1. near-interface Si vacancy in SiO<sub>2</sub>/Si<sub>0.75</sub>Ge<sub>0.25</sub>(110) with the Si<sub>0.75</sub>Ge<sub>0.25</sub> strained to match Si, interface 2, 6.5 Å into the Si<sub>0.75</sub>Ge<sub>0.25</sub> layer, first shell 2 Ge + 2 Si, E<sub>F</sub> at the VBM (Si<sub>0.75</sub>Ge<sub>0.25</sub>), μ_Si from elemental Si: HSE06 (remark: one site in one model; a nearby site is lower; a lower state of another sort isn't counted; not checked against measurements) formation energy (charge -2) 4.84 eV
2. C [Fd-3m], Mg on C's site next to a vacancy of C, net spin 0 μB at charge 0 and 1 μB at charge -1, in a metastable form at charge -1: HISS (remark: may be a broken-symmetry spin state; such values missed their lab check) relaxation energy (charge 0, from the geometry of charge -1) 0.21 eV, Huang Rhys factor (charge 0, from the geometry of charge -1) 2.7, effective phonon energy (charge 0, along the 0/-1 configuration coordinate) 76 meV, relaxation energy (charge -1, from the geometry of charge 0) 0.21 eV, Huang Rhys factor (charge -1, from the geometry of charge 0) 2.7, effective phonon energy (charge -1, along the 0/-1 configuration coordinate) 80 meV
3. paraguanajuatite (Bi<sub>2</sub>Se<sub>3</sub>), Cu<sub>Bi</sub> center: HSE06 (remark: a further charge may be stable; this method missed its lab check) highest stable charge 0.00 e, lowest stable charge -2 e
4. an N dangling bond (backed by two Si) with added H near the interface of Si3N4 on the polar faces of Al0.25Ga0.75N, 2.8 Å into the amorphous Si3N4 from interface 1, the metal face, (0001), of Al0.25Ga0.75N against Si3N4: r²SCAN (remark: one site in one model; shallow levels aren't counted; a lower structure may be missing; the carrier is trapped on other atoms nearby) stable charge with the Fermi level at the VBM of Al0.25Ga0.75N 1 e, stable charge with the Fermi level at the CBM of Al0.25Ga0.75N 0.00 e
5. amorphous Ga-Zn-O with Ga:Zn = 1:5, Zn atom (bonded to 4 O; 1.98 Å from the defect) at an O vacancy holding one H (charge +1; as H on metal; the missing O was bonded to 1 Ga and 3 Zn; nearest metals Zn at 1.9 Å, Ga at 2.0 Å, Zn at 2.0 Å, Zn at 2.4 Å and Zn at 3.1 Å): r²SCAN (remark: such values missed their lab check; a learned potential made the glass; the sign means little, as η is near 1) quadrupole coupling C_Q of ⁶⁷Zn -19.7 MHz, field-gradient asymmetry η 0.98
6. amorphous Ga-Zn-O with Ga:Zn = 2:1, O atom (neighbours Ga at 1.83 Å (which has 4 O), Ga at 1.85 Å (4 O), Zn at 1.96 Å (4 O)), melt-quench model no. 8, without defects, 1 eV smearing, energy calibration from the experimental ZnO peak position: LAK with a full core hole on r²SCAN geometries (remark: such values missed their lab check; a learned potential made the glass) onset of the O K-edge absorption (where the cross-section reaches 0.25 Mb) 532.40 eV, centroid of the O K-edge absorption (over 528 to 548 eV) 538.76 eV, peak energy of the O K-edge absorption (the only peak) 535.0 eV
7. Zr diffusion along the coincidence interface of Mo(001) with TiN(001), commensurate 8:9 interface supercell, rotated 45°, TiN strained -0.7%/-0.7%: r²SCAN (remark: this method missed its lab check; an idealized interface) energy of the substitutional Zr above the most stable state of Zr there 0.00 eV, energy of the pair of substitutional Zr and a vacancy on Mo sites above the most stable state of Zr there 1.01 eV
8. fluorinated α-Al<sub>2</sub>O<sub>3</sub>(0001), θ(F) = 15.3 nm⁻², ligand transfer F* + Al(CH3)3 → CH3* + AlF(CH3)2, which hands CH3 to a top Al atom (originally bonded to 3 O and 3 F; already with 2 CH3 in place of as many F), surface unit cell of 1.37 nm²: r²SCAN+rVV10 zero-point correction to the adsorption energy before reaction 0.01 eV